DFT results

formula & symmetry & system & theory & remark & result & experiment \\
\hline
B1 lithium chloride & - & (001) surface plane, 7.6 Å slab & PBE+D3(BJ) & - & surface energy 0.40 J/m² & - \\
ordered W$_{0.5}$Mo$_{0.5}$S$_{2}$ & Cm & free-standing 2D crystal, 1-layer slab & PBE+D3(BJ) & - & ionization potential 5.78 eV & - \\
TaAsP & C2/m & (100) surface plane, 12.0 Å slab & DFT (r2SCAN) & - & WF 4.78 eV & - \\
quartz-type germanium oxide & - & (0001) surface plane, 9.4 Å slab & HSE06@PBE & - & calculated minimum vertical band gap 4.986 eV & bulk GeO2 (hexagonal, quartz type, P3121): band gap = 6.6 eV \\
ordered Sb$_{2}$Se$_{1.5}$Te$_{1.5}$ & - & $\mathrm{P_{Te}}$ center (site 3 of 3) in a sheet, 1 out of 6 & TPSS & doubtful & WF 5.20 eV & - \\
TiSnO$_{4}$ & Cmmm & (010) surface plane, 13.3 Å slab & hybrid DFT (HSE06) & - & calculated E$_{gap}$ 3.47 eV & - \\
CdNi$_{2}$O$_{4}$ & Fd$\bar{3}$m & - & DFT (PBEsol) & - & atomic volume 10.8 Å³ per atom & - \\
B2NP & R3m & (11-20) surface, 5.8 Å film & LAK & - & ionization potential 5.64 eV & - \\